Relaxed structures from a DFT study of a Si vacancy near the interface of SiO2 on Si(111)

They can include metastable forms and reference structures, such as a clean host or a free molecule. Learned potentials proposed many of the starting structures, and made any amorphous part.

A periodic cell (H12O170Si363, charge +1, net moment 1 μB), relaxed in HSE06:
545
Lattice="11.5491 13.3358 0 -11.5491 13.3358 0 -0.2515 0.7446 30.4363" pbc="T T T"
Si -2.044 16.956 0.45
Si -1.983 3.606 0.556
Si -3.905 13.58 0.619
Si -0.095 0.277 0.693
Si 1.968 3.433 0.748
Si 0.042 6.867 0.697
Si 3.762 6.914 0.722
Si -1.939 10.232 0.658
Si 1.858 10.227 0.696
Si -5.925 10.329 0.669
Si 5.616 10.322 0.713
Si 7.621 13.536 0.659
Si 2.034 16.866 0.697
Si 0.036 20.233 0.728
Si 3.777 20.263 0.741
Si -1.951 23.584 0.688
Si 1.865 23.601 0.725
Si -7.748 13.722 0.781
Si 3.84 13.795 0.799
Si -5.87 16.925 0.821
Si 5.702 16.936 0.837
Si -3.924 20.175 0.839
Si -3.904 6.839 0.852
Si -0.043 15.75 0.908
Si -3.951 9.156 1.361
Si 7.606 9.151 1.366
Si -9.68 12.505 1.442
Si -3.887 15.811 1.405
Si 7.668 15.792 1.406
Si -0.075 2.493 1.455
Si 1.91 5.701 1.474
Si -1.917 5.785 1.486
Si -7.775 9.149 1.518
Si -0.044 9.097 1.479
Si 3.78 9.127 1.544
Si -2.111 12.374 1.544
Si 2.106 12.376 1.54
Si -5.838 12.51 1.496
Si 9.556 12.458 1.487
Si -1.923 19.116 1.454
Si 1.908 19.087 1.518
Si -0.043 22.464 1.497
Si 5.691 12.498 1.556
Si -5.875 19.142 1.58
Si 5.682 19.152 1.59
Si -7.714 15.825 1.761
Si 3.836 15.878 1.796
Si -0.057 15.691 3.512
Si -0.064 2.472 3.829
Si 1.883 5.749 3.841
Si -1.946 5.777 3.84
Si -3.923 9.13 3.757
Si -0.058 9.105 3.833
Si 7.633 9.129 3.762
Si -9.687 12.48 3.814
Si 9.564 12.463 3.84
Si -3.888 15.782 3.784
Si 7.664 15.788 3.793
Si -1.946 19.093 3.807
Si -0.06 22.455 3.844
Si -7.763 9.128 3.862
Si 3.786 9.116 3.883
Si -1.992 12.446 3.859
Si -5.839 12.478 3.851
Si 1.888 12.454 3.861
Si 5.714 12.476 3.898
Si -5.854 19.131 3.909
Si 1.878 19.086 3.861
Si 5.699 19.136 3.918
Si -7.745 15.802 4.047
Si 3.807 15.801 4.072
Si -1.948 14.69 4.549
Si -0.047 17.904 4.515
Si -3.893 4.677 4.603
Si -5.828 8.035 4.638
Si -2.003 8.014 4.595
Si 1.861 7.982 4.619
Si 5.733 8.027 4.641
Si -3.93 11.324 4.617
Si -0.054 11.329 4.61
Si 7.649 11.333 4.619
Si -7.772 11.361 4.63
Si 1.816 14.683 4.604
Si 9.571 14.685 4.623
Si -3.892 18.008 4.588
Si -1.994 21.335 4.586
Si 1.86 21.329 4.618
Si -0.055 24.687 4.612
Si -0.044 4.674 4.654
Si 3.79 4.699 4.727
Si 3.809 11.331 4.673
Si -9.71 14.678 4.666
Si -5.79 14.68 4.671
Si 5.766 14.686 4.69
Si 3.791 18.039 4.734
Si -1.968 14.688 6.927
Si -3.898 18.019 6.949
Si -0.055 17.969 6.902
Si -3.898 4.687 6.962
Si -0.053 4.683 7.001
Si -5.828 8.034 6.992
Si -1.994 8.018 6.968
Si 1.861 8.002 6.973
Si 5.723 8.028 6.996
Si -3.912 11.338 6.976
Si -0.064 11.345 6.97
Si 3.784 11.348 7.025
Si 7.645 11.337 6.979
Si -7.769 11.358 6.991
Si -9.706 14.677 7.021
Si -5.811 14.677 7.013
Si 1.828 14.675 6.976
Si 5.741 14.678 7.028
Si 9.562 14.686 6.983
Si -1.993 21.343 6.956
Si 1.863 21.342 6.966
Si -0.066 24.689 6.969
Si 3.789 4.695 7.053
Si 3.789 18.03 7.056
Si -3.882 13.563 7.747
Si -1.98 16.902 7.728
Si -0.061 20.209 7.708
Si 1.849 23.565 7.749
Si -0.081 0.227 7.791
Si -1.986 3.576 7.76
Si 1.86 3.571 7.794
Si -3.913 6.907 7.771
Si -0.064 6.91 7.766
Si 3.792 6.922 7.785
Si -1.985 10.237 7.767
Si 1.848 10.222 7.762
Si 5.722 10.244 7.789
Si -5.841 10.251 7.777
Si -7.759 13.58 7.786
Si -0.082 13.561 7.773
Si 3.78 13.585 7.77
Si 7.655 13.553 7.782
Si -5.812 16.912 7.76
Si 1.852 16.897 7.766
Si 5.737 16.914 7.767
Si -3.909 20.236 7.771
Si 3.791 20.26 7.779
Si -1.979 23.565 7.764
Si -1.991 3.586 10.109
Si 1.858 3.582 10.139
Si -3.917 6.915 10.137
Si -0.056 6.917 10.126
Si 3.787 6.918 10.131
Si -1.985 10.248 10.134
Si 1.835 10.222 10.115
Si 5.712 10.249 10.143
Si -5.838 10.253 10.132
Si -3.902 13.565 10.103
Si -0.091 13.564 10.134
Si 3.777 13.586 10.14
Si 7.637 13.557 10.131
Si -5.811 16.915 10.105
Si -1.987 16.915 10.082
Si 1.852 16.908 10.116
Si 5.739 16.914 10.108
Si -3.916 20.246 10.138
Si -0.055 20.232 10.081
Si 3.788 20.25 10.123
Si -1.986 23.577 10.129
Si 1.837 23.562 10.102
Si -0.092 26.901 10.147
Si -7.765 13.585 10.152
Si -0.08 2.468 10.887
Si -1.979 5.813 10.895
Si 1.871 5.804 10.926
Si -7.776 9.14 10.876
Si -3.908 9.146 10.915
Si 3.773 9.14 10.893
Si -9.705 12.443 10.883
Si 1.843 12.442 10.879
Si -5.828 12.473 10.922
Si 5.707 12.469 10.935
Si -7.742 15.836 10.889
Si -3.891 15.785 10.875
Si -0.083 15.799 10.879
Si 3.804 15.834 10.879
Si 7.653 15.784 10.889
Si -5.849 19.125 10.915
Si -1.973 19.138 10.877
Si 1.868 19.13 10.9
Si 5.701 19.125 10.911
Si -0.078 22.444 10.924
Si -3.906 22.476 10.921
Si -0.082 9.122 10.954
Si -2.013 12.462 10.955
Si 9.537 12.454 10.96
Si -0.077 2.478 13.227
Si -1.967 5.824 13.243
Si 3.761 9.145 13.235
Si -9.72 12.432 13.226
Si 1.828 12.43 13.225
Si -3.884 15.785 13.224
Si -0.084 15.805 13.222
Si 7.662 15.784 13.235
Si -7.734 15.87 13.235
Si 3.815 15.865 13.225
Si -1.958 19.147 13.227
Si 3.764 22.477 13.213
Si 1.879 5.811 13.29
Si -0.101 9.117 13.331
Si -3.908 9.152 13.275
Si -5.837 12.478 13.288
Si -2.045 12.476 13.329
Si 5.698 12.474 13.304
Si 9.504 12.47 13.331
Si -5.862 19.12 13.275
Si 1.877 19.135 13.264
Si 5.69 19.116 13.269
Si -0.097 22.447 13.306
Si -3.91 22.486 13.281
Si -9.662 14.695 13.842
Si 1.886 14.693 13.828
Si -5.853 8.03 13.939
Si -3.882 18.019 13.924
Si 7.665 18.018 13.937
Si -0.053 4.695 14.028
Si 5.695 8.032 13.96
Si -7.777 11.35 14.007
Si 3.759 11.351 14.042
Si -5.832 14.732 14.009
Si 5.713 14.728 14.019
Si -0.045 18.018 14.027
Si 1.869 21.356 14.042
Si -2.039 8.006 14.149
Si 1.866 8.032 14.076
Si -0.121 11.359 14.061
Si -1.978 14.711 14.116
Si 9.58 14.711 14.101
Si -2.032 21.33 14.122
Si -0.119 24.688 14.061
Si -3.956 11.341 14.176
Si 7.588 11.341 14.182
Si 3.769 18.05 14.175
Si -7.777 18.054 14.196
Si -9.625 14.677 16.126
Si 1.919 14.669 16.109
Si -3.862 17.99 16.236
Si -5.862 8.032 16.253
Si 5.685 8.038 16.279
Si -7.813 11.342 16.349
Si -5.845 14.75 16.349
Si 7.688 17.989 16.25
Si -0.025 4.714 16.375
Si 1.869 8.049 16.435
Si 3.715 11.346 16.395
Si -0.191 11.358 16.415
Si 5.708 14.743 16.362
Si -0.008 18.023 16.379
Si 1.877 21.367 16.395
Si -0.185 24.688 16.421
Si -1.958 14.739 16.512
Si 9.609 14.743 16.486
Si -2.069 21.266 16.516
Si -2.082 7.95 16.551
Si -4.008 11.32 16.594
Si 7.54 11.324 16.602
Si -7.782 18.07 16.648
Si 3.768 18.06 16.621
Si -7.753 13.58 17.021
Si 0.058 13.613 17.049
Si 3.787 13.591 17.038
Si 1.737 10.289 17.141
Si -11.484 13.617 17.06
Si -3.961 13.63 17.148
Si 7.619 13.642 17.137
Si 1.766 23.612 17.076
Si 1.806 3.448 17.157
Si -1.936 3.676 17.235
Si -4.109 6.785 17.159
Si -0.047 6.927 17.184
Si 1.832 16.756 17.164
Si -5.747 16.977 17.159
Si -1.939 17.016 17.231
Si 5.796 16.975 17.156
Si -4.097 20.119 17.152
Si -0.033 20.246 17.155
Si 3.842 7.06 17.329
Si -5.999 10.149 17.254
Si -2.064 10.174 17.331
Si 5.542 10.161 17.277
Si 3.848 20.382 17.296
Si -2.071 23.482 17.303
H -7.804 13.61 18.501
H 3.712 13.662 18.519
O -11.029 13.795 18.645
O 0.549 13.759 18.622
O 1.49 2.995 18.728
O -4.659 6.464 18.704
O 1.606 16.258 18.74
O -4.613 19.789 18.707
O 1.673 23.675 18.706
O 1.557 10.355 18.77
O -4.198 13.822 18.767
O 7.465 13.89 18.756
O -5.385 17.205 18.762
O 6.116 17.215 18.766
O -1.83 3.909 18.872
O 4.118 7.472 18.928
O -6.309 9.848 18.865
O 5.215 9.875 18.89
O -1.825 17.273 18.864
O 4.129 20.781 18.897
O -2.036 23.251 18.948
O -1.986 10.012 18.984
Si 0.157 6.834 19.516
Si 0.15 20.191 19.487
Si 1.171 14.924 19.557
Si -10.38 14.971 19.552
Si -4.97 18.501 19.653
Si 6.543 18.509 19.652
Si -7.015 8.732 19.836
H 1.214 5.868 19.888
Si 4.497 8.769 19.863
H 1.177 19.217 19.924
O 8.001 11.694 20.041
O -1.324 19.656 20.004
O 0.584 21.668 20.049
O -1.297 6.265 20.052
O 0.567 8.302 20.132
O -3.638 11.658 20.115
Si -3.574 13.264 20.128
Si 7.989 13.297 20.143
Si 1.618 22.923 20.126
Si -2.039 4.819 20.208
Si 1.553 9.598 20.191
Si -2.016 18.19 20.198
O -2.045 13.739 20.25
O -9.027 14.46 20.271
Si -2.658 10.406 20.403
O 2.402 14.309 20.403
Si -2.661 23.724 20.362
O -3.631 4.912 20.454
O 3.095 9.24 20.517
O 9.46 13.852 20.451
O -3.607 18.237 20.482
O 3.14 22.54 20.5
O 0.023 15.273 20.631
O 0.104 1.9 20.73
O -6.233 18.713 20.657
O 5.301 18.708 20.686
O -6.017 8.497 21.113
O -3.554 9.233 21.051
O -3.614 22.637 21.071
O 5.482 8.554 21.152
O 1.113 24.01 21.198
O 1.048 10.638 21.317
O 7.011 13.741 21.303
O -4.354 13.844 21.381
Si -0.996 14.251 21.356
O -1.499 24.05 21.412
O -1.443 4.146 21.529
O -1.547 10.774 21.501
Si 10.621 14.246 21.484
O -6.793 14.737 21.535
O -1.325 17.561 21.5
O 4.598 14.639 21.676
Si -8.387 14.827 21.699
Si 3.009 14.76 21.823
O -0.197 12.97 21.92
Si -4.839 9.16 22.032
Si -0.126 24.624 22.007
O -0.182 26.235 21.956
Si 6.661 9.221 22.063
Si -0.169 11.363 22.086
O 2.624 16.311 22.106
O -8.81 16.325 22.154
Si -6.379 18.876 22.261
Si 5.168 18.873 22.291
Si -5.522 14.237 22.378
Si 5.969 14.226 22.388
O -1.708 15.145 22.511
O 1.349 6.753 22.551
O -5.252 10.622 22.589
O 6.239 10.678 22.64
O 1.491 20.658 22.589
O -4.92 6.088 22.686
O 3.91 6.462 22.728
O 10.064 15.138 22.722
O -4.944 19.485 22.658
O -8.908 13.805 22.849
Si -1.176 16.657 22.818
O 3.938 19.831 22.758
Si -1.093 3.377 22.887
H 0.534 7.105 22.906
H 0.743 21.083 23.01
O 2.427 13.883 23.075
O -6.441 17.477 23.068
O 5.043 17.496 23.134
O 0.454 3.507 23.221
O 6.625 15.447 23.196
O -5.952 12.992 23.28
O 0.331 16.5 23.302
O -4.444 8.407 23.43
O 5.661 13.068 23.437
O -4.966 15.371 23.368
Si 2.007 3.428 23.538
Si 1.888 16.785 23.471
Si 2.512 19.845 23.542
O -4.486 21.792 23.453
O 0.014 24.141 23.53
Si 2.528 6.364 23.591
O -0.053 11.065 23.662
O 2.101 18.32 23.775
Si -5.509 11.573 23.862
Si 6.032 11.603 23.943
Si -4.522 6.903 24.006
O -1.908 17.385 24.04
Si -4.55 20.273 23.992
O -1.804 4.067 24.147
O 2.47 4.843 24.114
Si -5.572 16.638 24.131
Si 6.019 16.63 24.085
Si -9.286 14.062 24.408
O -3.126 6.349 24.645
O -3.147 19.704 24.594
O -10.8 13.605 24.676
Si 2.27 14.275 24.662
O -9.222 15.651 24.666
O 2.437 15.883 24.703
O 7.252 17.413 24.738
O -6.731 11.073 24.783
O -4.213 11.742 24.836
O -4.352 17.435 24.791
O 2.318 7.255 24.94
O 4.78 11.158 24.858
O 7.343 11.691 24.902
H 9.856 13.096 24.891
Si 0.725 23.908 24.948
O 2.301 24.22 24.937
O 2.244 11.187 25.012
Si -2.925 18.136 25.004
O -5.763 19.993 25.049
O 2.401 20.463 25.048
Si -2.893 4.782 25.061
Si 0.683 10.808 25.066
O 5.801 19.993 25.055
O 0.623 9.228 25.349
O 0.825 13.959 25.301
O 5.147 16.096 25.332
O 0.604 22.345 25.292
O -8.25 13.259 25.353
O -6.529 16.205 25.358
O 3.408 13.458 25.48
H -1.619 13.57 25.517
Si -8.005 11.675 25.57
Si -0.435 26.393 25.631
Si 3.554 11.851 25.65
O 0.009 24.873 26.026
Si 1.463 8.05 26.056
Si 1.478 21.258 26.105
O -0.005 11.706 26.229
Si -0.355 13.299 26.2
Si -4.033 11.957 26.43
Si 7.557 11.966 26.481
O -2.437 18.016 26.542
O -2.48 4.63 26.621
Si -5.818 19.63 26.628
Si 5.733 19.608 26.627
O -4.093 13.517 26.833
O 7.553 13.538 26.847
O 0.331 7.214 26.889
O -2.631 11.298 26.9
O 8.959 11.295 26.93
Si -6.463 16.609 26.919
Si 5.165 16.558 26.874
O 10.976 13.951 26.959
O 5.816 18.036 26.969
O -5.772 18.069 27.025
O 0.339 20.456 26.958
O -4.518 7.023 27.179
O 2.476 8.626 27.18
O -5.195 11.207 27.23
O -7.788 11.441 27.162
O 3.771 11.55 27.232
O -4.498 20.366 27.155
O 2.461 21.905 27.218
O 4.371 6.84 27.269
O 6.379 11.284 27.319
O 4.367 20.115 27.287
O 3.692 16.598 27.504
O -3.045 15.732 27.645
O -7.913 16.655 27.601
O -0.482 13.893 27.73
O -5.621 15.497 27.723
O 5.985 15.482 27.738
O -0.584 3.154 27.781
O -0.925 9.397 27.814
Si -2.187 17.075 27.826
O -0.903 22.697 27.811
Si -2.1 3.701 27.891
Si -4.239 14.704 27.909
O -9.966 15.092 27.933
O 8.547 15.714 27.854
O -0.65 16.576 27.901
Si -0.016 1.656 28.04
Si -0.64 7.807 28.044
Si 3.759 8.118 28.014
O -6.675 9.216 28.04
O 4.871 9.278 28.029
Si -6.54 10.818 27.985
Si 5.013 10.88 28.028
Si 7.347 14.672 27.974
Si 3.758 21.396 28.034
O -2.071 7.06 28.056
Si -2.256 10.278 28.089
O -2.072 20.379 28.114
Si -0.632 21.11 28.081
Si -2.221 23.596 28.107
O 1.572 15.27 28.198
Si -3.567 7.622 28.294
O -3.481 9.233 28.267
Si -3.57 20.958 28.295
O -3.464 22.566 28.258
Si 0.005 15.228 28.521
Si -8.847 15.959 28.701
Si 2.835 16.084 28.746
O -2.552 17.778 29.247
O -2.286 4.425 29.335
O -4.161 14.14 29.424
O -0.448 1.095 29.492
O 0.018 7.594 29.501
O 3.382 7.713 29.522
O -2.094 11.114 29.461
O -6.456 11.346 29.503
O 7.322 14.049 29.465
O 0.031 20.928 29.537
O 3.393 20.995 29.543
O -2.059 24.417 29.484
O 1.997 3.793 29.594
H 1.665 10.991 29.645
O 5.066 11.365 29.559
O -8.017 14.905 29.623
O 2.309 17.382 29.576
O -4.225 7.205 29.691
O 3.65 14.999 29.657
O -4.279 20.563 29.674
H 1.626 24.304 29.671
H -6.276 17.682 29.778
H 5.288 17.686 29.794
O -0.261 15.261 30.161
